## α-PbO2-type MnF₂
r2SCAN+U results
total magnetic moment per atom: 0.00 μB per atom

## IrSr₂O₅ (#146)
DFT-HSE06 results
theoretical lowest direct bandgap: 2.08 eV

## Al₃F₁₁ (#12)
DFT-r2SCAN results
density ρ: 3.17 g/cm³
energy relative to competing phases: 11 meV/atom
cohesive energy (E_coh): 4.76 eV per atom

## Nb₁₀Ba₉O₃₀ (#2)
DFT-r2SCAN results
heat of formation: -3.12 eV per atom

## Sc₁₂CsSe₁₅ (#189)
DFT-r2SCAN results
heat of formation: -1.88 eV per atom

## WBa₂O₂N₂ (#14), (001)-oriented surface
HSE06, with the vacuum from r2SCAN results
E_vac − E_C (HSE06): -0.20 eV
HSE06 ionization potential of the most stable surface: 3.85 eV

## SnBaO₃ (#148)
DFT-r2SCAN results
density ρ: 6.23 g/cm³
energy relative to competing phases: 111 meV/atom
cohesive energy (E_coh): 5.09 eV per atom
experimental value: SnBaO3 (Pm-3m): density = 7.24 g/cm³

## Mg₄Li₁₀O₉ (#137)
DFT-HSE06 results
heat of formation: -2.17 eV per atom